Simulation summary

formula & space group & functional & result \\
\hline
Ag16Cd7CrSi8O32 & C2 & r2SCAN & volume 13.3 Å^3/atom \\
NaAlTe$_2$ & No. 122 & r2SCAN & density 3.74 g/cm^3; energy above the convex hull of competing phases -6 meV per atom; cohesive energy per atom 3.14 eV per atom \\